DFT results

At the HSE06 hybrid DFT level, Tc on Ga's site in InGaZnO4 [P2/m] (with its cations ordered, in its lowest form at each charge) (remark: the supercell may bias an open shell's anisotropy; not checked against measurements) shows a biaxial strain coefficient of the formation energy ((001) plane, tensile strain positive) in charge state +2, Fermi energy at the valence-band maximum of 73 meV/% and a ∂E_form/∂ε for [100] uniaxial loading with free lateral relaxation, tensile strain positive, charge +2, Fermi energy at the VBM of 4 meV/%. At the HSEsol level, a Li_Al center in corundum (Al2O3) (minimum-energy configuration at every charge state) (remark: the supercell may bias an open shell's anisotropy; not checked against measurements) shows a biaxial strain coefficient of the formation energy ((001) plane, tensile strain positive) in charge state -1, Fermi energy at the valence-band maximum of -184 meV/%, a strain sensitivity of the defect formation energy under [100] uniaxial tensile stress, signed minimum over orientations (q = -1, Fermi level at VBM) of -68 meV/% and a max ∂E_form/∂ε for [100] uniaxial stress, tension positive, maximum taken over orientations, charge state q = -1, ε_F = VBM of -61 meV/%. At the DD-r²SCAN level, a Zr_Si center in beta-Si3N4 (minimum-energy configuration at every charge state) (remark: the supercell may bias an open shell's anisotropy; not checked against measurements) shows a biaxial strain coefficient of the formation energy ((001) plane, tensile strain positive) in charge state -1, Fermi energy at the valence-band maximum of -292 meV/%, a strain sensitivity of the defect formation energy under [100] uniaxial tensile stress, signed minimum over orientations (q = -1, Fermi level at VBM) of -172 meV/% and a max ∂E_form/∂ε for [100] uniaxial stress, tension positive, maximum taken over orientations, charge state q = -1, ε_F = VBM of -33 meV/%. At the r2SCAN meta-GGA level, Ti on Hf's site next to interstitial H in HfZrO4 [Pc] (an ordered alloy, in its lowest form at each charge) (remark: the supercell may bias an open shell's anisotropy; not checked against measurements) shows a biaxial strain coefficient of the formation energy ((001) plane, tensile strain positive) in charge state -2, Fermi energy at the valence-band maximum of -1 meV/% and a ∂E_form/∂ε for [100] uniaxial loading with free lateral relaxation, tensile strain positive, charge -2, Fermi energy at the VBM of 67 meV/%. According to r2SCAN meta-GGA, the B_Si–V_O complex in alpha-quartz SiO2 (minimum-energy configuration at every charge state) (remark: the supercell may bias an open shell's anisotropy; not checked against measurements) has a slope of the defect formation energy versus biaxial strain in the (001) plane (tensile positive) for charge state 0 of 39 meV/%, a rate of change of the formation energy with uniaxial-stress tensile strain along [100], q = 0, lowest value over orientations of 8 meV/% and a maximum ∂E_form/∂ε over orientations, uniaxial tension along [100] with lateral relaxation, charge state 0 of 31 meV/%. At the HSE06 hybrid DFT level, the B_Si–V_O complex in hafnon (HfSiO4) (minimum-energy configuration at every charge state) (remark: the supercell may bias an open shell's anisotropy; not checked against measurements) shows a slope of the defect formation energy versus biaxial strain in the (001) plane (tensile positive) for charge state 0 of 64 meV/%, a rate of change of the formation energy with uniaxial-stress tensile strain along [100], q = 0, lowest value over orientations of 16 meV/% and a maximum ∂E_form/∂ε over orientations, uniaxial tension along [100] with lateral relaxation, charge state 0 of 45 meV/%. At the DD-r²SCAN level, interstitial H next to interstitial O in β-Ga2O3 [C2/m] (in its lowest form at each charge) (remark: the pair may not be bound; the supercell may bias an open shell's anisotropy; not checked against measurements) shows a biaxial strain coefficient of the formation energy ((001) plane, tensile strain positive) in charge state +2, Fermi energy at the valence-band maximum of -184 meV/% and a ∂E_form/∂ε for [100] uniaxial loading with free lateral relaxation, tensile strain positive, charge +2, Fermi energy at the VBM of -41 meV/%. According to HSE06 hybrid DFT, an Au_Zr center in m-ZrO2 (minimum-energy configuration at every charge state) (remark: the supercell may bias an open shell's anisotropy; not checked against measurements) has a biaxial strain coefficient of the formation energy ((001) plane, tensile strain positive) in charge state +2, Fermi energy at the valence-band maximum of 108 meV/% and a ∂E_form/∂ε for [100] uniaxial loading with free lateral relaxation, tensile strain positive, charge +2, Fermi energy at the VBM of 62 meV/%. According to DD-r²SCAN, the Si_Hf–V_O complex in m-HfO2 (minimum-energy configuration at every charge state) (remark: the supercell may bias an open shell's anisotropy; not checked against measurements) has a biaxial strain coefficient of the formation energy ((001) plane, tensile strain positive) in charge state -1, Fermi energy at the valence-band maximum of -36 meV/% and a ∂E_form/∂ε for [100] uniaxial loading with free lateral relaxation, tensile strain positive, charge -1, Fermi energy at the VBM of -101 meV/%. According to HSE06 hybrid DFT, the V_Mg–H_i complex in MgO [Fm-3m, #225] (minimum-energy configuration at every charge state) (remark: the supercell may bias an open shell's anisotropy; not checked against measurements) has a minimum dE_f/dε over defect orientations for biaxial tensile strain in the (001) plane, q = +1, E_F at the VBM of -77 meV/%, an upper bound over defect orientations of the formation energy change per unit tensile biaxial strain in the (001) plane, charge +1, Fermi level at VBM of -22 meV/%, a strain sensitivity of the defect formation energy under [110] uniaxial tensile stress, signed minimum over orientations (q = +1, Fermi level at VBM) of -37 meV/% and a max ∂E_form/∂ε for [110] uniaxial stress, tension positive, maximum taken over orientations, charge state q = +1, ε_F = VBM of -5 meV/%. According to r2SCAN meta-GGA, the V_O–V_Sc complex in bixbyite Sc2O3 (minimum-energy configuration at every charge state) (remark: the supercell may bias an open shell's anisotropy; not checked against measurements) has a minimum dE_f/dε over defect orientations for biaxial tensile strain in the (001) plane, q = -2, E_F at the VBM of -95 meV/%, an upper bound over defect orientations of the formation energy change per unit tensile biaxial strain in the (001) plane, charge -2, Fermi level at VBM of -58 meV/%, a strain sensitivity of the defect formation energy under [110] uniaxial tensile stress, signed minimum over orientations (q = -2, Fermi level at VBM) of -59 meV/% and a max ∂E_form/∂ε for [110] uniaxial stress, tension positive, maximum taken over orientations, charge state q = -2, ε_F = VBM of 4 meV/%. According to r2SCAN meta-GGA, a Co_Ge center in rutile GeO2 (minimum-energy configuration at every charge state) (remark: the supercell may bias an open shell's anisotropy; not checked against measurements) has a biaxial strain coefficient of the formation energy ((001) plane, tensile strain positive) in charge state -2, Fermi energy at the valence-band maximum of -126 meV/% and a ∂E_form/∂ε for [100] uniaxial loading with free lateral relaxation, tensile strain positive, charge -2, Fermi energy at the VBM of -33 meV/%. According to HSEsol, an Al_Sn center in rutile SnO2 (minimum-energy configuration at every charge state) (remark: the supercell may bias an open shell's anisotropy; not checked against measurements) has a slope of the defect formation energy versus biaxial strain in the (001) plane (tensile positive) for charge state 0 of 82 meV/% and a strain derivative of the defect formation energy under uniaxial tension along [100], charge state 0 of 16 meV/%. According to DD-r²SCAN, Cu on Y's site in cubic Y2O3 [Ia-3] (in its lowest form at each charge) (remark: the supercell may bias an open shell's anisotropy; not checked against measurements) has a slope of the defect formation energy versus biaxial strain in the (001) plane (tensile positive) for charge state 0 of 134 meV/%, a rate of change of the formation energy with uniaxial-stress tensile strain along [110], q = 0, lowest value over orientations of 39 meV/% and a maximum ∂E_form/∂ε over orientations, uniaxial tension along [110] with lateral relaxation, charge state 0 of 70 meV/%. At the HSE06 hybrid DFT level, the O_N–V_N complex in sinoite (Si2N2O) (minimum-energy configuration at every charge state) (remark: the supercell may bias an open shell's anisotropy; not checked against measurements) shows a biaxial strain coefficient of the formation energy ((001) plane, tensile strain positive) in charge state -1, Fermi energy at the valence-band maximum of -139 meV/% and a ∂E_form/∂ε for [100] uniaxial loading with free lateral relaxation, tensile strain positive, charge -1, Fermi energy at the VBM of 13 meV/%. According to DD-r²SCAN, a La_Zr center in ZrSiO4 [I4_1/amd, #141] (minimum-energy configuration at every charge state) (remark: the supercell may bias an open shell's anisotropy; not checked against measurements) has a biaxial strain coefficient of the formation energy ((001) plane, tensile strain positive) in charge state +1, Fermi energy at the valence-band maximum of -348 meV/%, a strain sensitivity of the defect formation energy under [100] uniaxial tensile stress, signed minimum over orientations (q = +1, Fermi level at VBM) of -186 meV/% and a max ∂E_form/∂ε for [100] uniaxial stress, tension positive, maximum taken over orientations, charge state q = +1, ε_F = VBM of -145 meV/%.